First-principles data

tetragonal dihafnium silicide (Hf$_{2}$Si) [I4/mcm]
functional: HSE12
density of states within about 0.2 eV of the Fermi level: 0.233 states/eV per atom

hexagonal intermetallic PdCo$_{3}$ [P6$_{3}$/mmc], magnetic moments in a 120° arrangement
functional: GGA-PBEsol
density of states within about 0.2 eV of the Fermi level: 2.672 states/eV per atom
largest spin moment on one atom: 1.050 μB
energy relative to the parallel start: 338.5 meV per Co atom

hexagonal lanthanum nickel arsenide (LaNiAs) [P6$_{3}$/mmc]
functional: rMS-RPBEl
density of states within about 0.2 eV of the Fermi level: 0.430 states/eV per atom

tetragonal intermetallic ScRuZn$_{5}$ [P4/mmm], fixed ScRuAl$_{5}$ cell
functional: vdW-DF2
density of states within about 0.2 eV of the Fermi level: 0.712 states/eV per atom

trigonal ordered SnS$_{1.5}$Te$_{0.5}$ [P3m1], uniaxial [1$\bar{1}$00] strain of +3%
functional: PBEsol+D3(BJ)
density of states within about 0.2 eV of the Fermi level: 0.251 states/eV per atom

hexagonal lutetium zinc germanide (LuZnGe) [P6$_{3}$/mmc], fixed LaZnGe cell
functional: optB86b-vdW
density of states within about 0.2 eV of the Fermi level: 0.449 states/eV per atom

cubic intermetallic CdGa$_{7}$ [Fm$\bar{3}$m]
functional: HSE
density of states within about 0.2 eV of the Fermi level: 0.375 states/eV per atom

trigonal hafnium tantalum tin sulfide (HfTaSnS$_{6}$) [P3m1], fixed HfTaSnSe$_{6}$ cell
functional: HSE06+D3(BJ)
remark: doubtful: the run may have ended in a false, metastable or unconverged electronic or spin state
density of states within about 0.2 eV of the Fermi level: 0.133 states/eV per atom

Ti3CoPt2Si3 [P3m1], +2% biaxial strain in the (0001) plane, other dimensions held
functional: GGA-PBEsol
density of states within about 0.2 eV of the Fermi level: 0.597 states/eV per atom
energy relative to the unstrained cell: 12.36 meV/atom
mean in-plane stress, positive in tension: 6.157 GPa

monoclinic intermetallic Cu$_{7}$Sn$_{3}$ [C2/m]
functional: GGA-PBEsol
density of states within about 0.2 eV of the Fermi level: 0.310 states/eV per atom

tetragonal tungsten silicide (W$_{3}$Si$_{2}$) [P4/mbm], (001)-plane biaxial strain: -1%
functional: HISS+SOC
remark: doubtful
density of states within about 0.2 eV of the Fermi level: 0.339 states/eV per atom

W2Co3Ni3 [R32], +2.25% biaxial strain in the (0001) plane
functional: SCAN
density of states within about 0.2 eV of the Fermi level: 0.687 states/eV per atom